Calculated properties

With DFT-LDA, we obtain for TiCrP (P-62m) a density of states within about 0.4 eV of the Fermi level of 0.563 states/eV per atom. Calculations on the (10-10) surface plane of ordered Zr0.5Ti0.5N (R-3m) (4.5 Å thin film) with GGA-PBE yield a calculated band gap of 0.0 eV. Calculations on the (100) surface plane of D022 vanadium trialuminide (5.7 Å thin film) with GGA-PBE yield a density of states within about 0.2 eV of the Fermi level of 0.699 states/eV per atom, a spin polarisation near the Fermi level of -15.16 % and a largest spin moment on one atom of 0.731 μB. Calculations on the (100) surface plane of BaMgSi (P4/nmm) (6.9 Å thin film) with WC yield a work function of 3.1 eV. With rev-vdW-DF2, we obtain for a sheet of ordered W0.25Mo0.75O3 (Cm) (2L) (remark: doubtful) an ionization energy of 8.8 eV. With GGA-PBEsol, we obtain for a platinum atom occupying a nickel lattice site (Pt_Ni) in Co3NiSi4 (R3) (sublattice concentration 1/4) a substitution energy of 0.6 eV. Calculations on Cd2TiSnO6 (R3) with GGA-PBEsol yield a formation energy of -1.9 eV per atom. With rev-vdW-DF2, we obtain for a sheet of TlF-I (P4/nmm) (4 layers) an ionization energy of 5.8 eV. With DFT-LDA, we obtain for a neutral missing germanium atom (V_Ge) in zinc germanium nitride (R-3m) (28-atom simulation cell) (remark: doubtful: the moment doesn't fit the electron count, so bands are partly filled on this k-mesh) a net spin moment of the cell of 1.415 μB and a largest spin moment on one atom of 0.139 μB. Calculations on a nitrogen atom occupying a sulfur lattice site (N_S) in ZrPtSSe3 (P3m1) (sublattice concentration 1/4) with rev-vdW-DF2 yield a lattice constant a of 3.675 Å, a lattice constant c of 11.13 Å, a mean distance from the doped site to its 3 nearest neighbours of 2.169 Å and a change in volume per atom of -2.347 %. With DFT-LDA, we obtain for the (11-20) surface plane of hexagonal molybdenum phosphide (4.8 Å thin film) a surface energy of 2.7 J/m². Experiment gives SiO2 (amorphous) an ionisation energy of 9.4 eV. Calculations on the (110) surface of stishovite (SiO2) (P42/mnm) (14.8 Å film) with DFT-LDA yield an ionization energy of 8.2 eV. Measurements on Ni (Fm-3m) find a = 3.52 Å (cubic, 300 K) and a density of 8.9 g/cm³ (cubic, 293 K). Calculations on Ni (Fm-3m) with GGA-PBEsol yield a lattice constant a of 3.466 Å, a density of 9.359 g/cm³, a mean distance to the nearest neighbour of 2.451 Å and a shortest distance between two atoms of 2.451 Å. With PBE+D3(BJ), we obtain for CuSnO2 (P4mm) a volume of 15 Å³ per atom. Calculations on the (11-20) surface plane of ordered In0.5Al0.5N (P3m1) (6.7 Å thin film) with GGA-PBE yield a surface energy of 1.3 J/m². With r2SCAN+rVV10, we obtain for a neutral missing titanium atom (V_Ti) (site 1 of 3) in Ti3CN2 (P-3m1) (48-atom simulation cell) a density of states within about 0.4 eV of the Fermi level of 0.283 states/eV per atom.